DFT results

PBEsol gives YAlN2 (P3m1, No. 156) (-1% biaxial strain in the (10-10) plane) a calculated Eg^dir of 2.364 eV.